- scheelite-type barium tungstate in I41/a: r²SCAN+rVV10 B0 67 GPa [measured: bulk modulus = 57 GPa]
- orthorhombic La2Co3Ge5 in Ibam: GGA-PBE B0 107 GPa
- ScTiW2B6 in Amm2: r²SCAN B0 284 GPa
- hexagonal MgAl2B6 in P6/mmm, non-spin-polarized: GGA-PBE B0 179 GPa